Simulation summary

Calculations on LuCu2 in Imma with r2SCAN+SOC (remark: not checked against measurements) yield a ρλ along the a axis at constant λ of 8.34 ×10⁻¹⁶ Ω m², a ρ₀λ product along b (constant mean free path approximation) of 14.8 ×10⁻¹⁶ Ω m², a ρ₀λ product along c (constant mean free path approximation) of 15.9 ×10⁻¹⁶ Ω m² and a direction-averaged ρ₀λ product (constant mean free path approximation) of 12.0 ×10⁻¹⁶ Ω m².
Calculations on Pt3Ge2 in Cmcm with RPBE (remark: not checked against measurements; the lattice has imaginary phonons at 295 K in one or more functionals) yield a ρλ along the a axis at constant λ of 9.56 ×10⁻¹⁶ Ω m², a ρ₀λ product along b (constant mean free path approximation) of 18.5 ×10⁻¹⁶ Ω m², a ρ₀λ product along c (constant mean free path approximation) of 16.3 ×10⁻¹⁶ Ω m² and a direction-averaged ρ₀λ product (constant mean free path approximation) of 13.6 ×10⁻¹⁶ Ω m².